Calculated properties

KAl₂TaO₆ (potassium aluminum tantalum oxide) (R3̄, rhombohedral) by HSE -> calculated VBM–CBM gap 5.85 eV
C6H15N3O7 (P21), at 0.5 GPa by optB86b-vdW -> calculated VBM–CBM gap 3.58 eV
NaLi₂Rh₃S₆ (sodium lithium rhodium sulfide) (R3̄, rhombohedral) by SCAN0 -> calculated VBM–CBM gap 3.17 eV
W₂Sn₃Se₁₀ (tungsten tin selenide) (C2/m, monoclinic) by LDA -> calculated VBM–CBM gap 0.00 eV